Computed values

crystal & method & result \\
\hline
Hg knock-out event in GaP at +2% lattice strain & VASP (LDA) & displacement threshold T$_d$ 9.27 eV; minimum electron energy for atomic displacement 551 keV; E$_{FP}$ 4.92 eV; relaxation volume of the defect pair -0.345 Å³ \\
In knock-out event in GaP at +1.5% lattice strain & VASP (LDA) & displacement threshold T$_d$ 11.9 eV; minimum electron energy for atomic displacement 438 keV; E$_{FP}$ 5.81 eV; relaxation volume of the defect pair -0.718 Å³ \\
Al knock-out event in GaAs at +2.5% lattice strain & PBEsol Born-Oppenheimer dynamics & displacement threshold T$_d$ 6.99 eV \\
Ge knocked out of GaP at +2% strain & our DFT code (PBE, frozen lattice) & displacement threshold T$_d$ 9.30 eV; recombination barrier 1.77 eV \\
In knock-out event in GaAs at +2% lattice strain & PBEsol Born-Oppenheimer dynamics & displacement threshold T$_d$ 8.02 eV \\
Ge knocked out of GaAs at −1% strain & VASP (LDA) & displacement threshold T$_d$ 9.02 eV; E$_{FP}$ 4.39 eV; recombination barrier 0.826 eV; relaxation volume of the defect pair -3.67 Å³ \\
Ge knock-out event in InP at +2% lattice strain & VASP (LDA) & displacement threshold T$_d$ 8.38 eV; recombination barrier 0.767 eV; relaxation volume of the defect pair 4.09 Å³ \\
Si knock-out event in InP at +1% lattice strain & VASP (LDA) & displacement threshold T$_d$ 8.91 eV; recombination barrier 0.887 eV; relaxation volume of the defect pair 6.65 Å³ \\
Tl knock-out event in InSb at −2.5% lattice strain & PBEsol Born-Oppenheimer dynamics & displacement threshold T$_d$ 6.26 eV \\
Cd knocked out of GaP at +1.5% strain & VASP (LDA) & displacement threshold T$_d$ 8.73 eV; recombination barrier 0.244 eV; relaxation volume of the defect pair -2.92 Å³ \\
Tl knock-out event in GaP at −1.5% lattice strain & VASP (LDA) & displacement threshold T$_d$ 15.2 eV; minimum electron energy for atomic displacement 796 keV; E$_{FP}$ 6.44 eV; relaxation volume of the defect pair -4.80 Å³ \\
Hg knocked out of GaAs at −2.5% strain & VASP (LDA) & displacement threshold T$_d$ 10.0 eV; minimum electron energy for atomic displacement 583 keV; recombination barrier 0.237 eV; relaxation volume of the defect pair -10.7 Å³ \\
In knock-out event in AlAs at +2% lattice strain & VASP (LDA) & displacement threshold T$_d$ 10.1 eV; E$_{FP}$ 5.25 eV; recombination barrier 0.317 eV; relaxation volume of the defect pair -1.86 Å³ \\
Si knock-out event in SiC at −1% lattice strain & PBEsol Born-Oppenheimer dynamics & displacement threshold T$_d$ 24.8 eV \\
Tl knock-out event in AlAs at +2% lattice strain & VASP (LDA) & displacement threshold T$_d$ 10.8 eV; E$_{FP}$ 5.67 eV; recombination barrier 0.122 eV; relaxation volume of the defect pair -0.403 Å³ \\
Tl knock-out event in InAs at −1.5% lattice strain & VASP (LDA) & displacement threshold T$_d$ 9.24 eV; recombination barrier 0.580 eV; relaxation volume of the defect pair -17.6 Å³ \\
Cd knock-out event in GaSb at −1.5% lattice strain & VASP (LDA) & displacement threshold T$_d$ 6.54 eV; minimum electron energy for atomic displacement 266 keV; E$_{FP}$ 2.59 eV; recombination barrier 0.275 eV \\
Hg knock-out event in InAs at −1% lattice strain & VASP (LDA) & displacement threshold T$_d$ 6.82 eV; minimum electron energy for atomic displacement 437 keV; recombination barrier 0.300 eV; relaxation volume of the defect pair -17.7 Å³ \\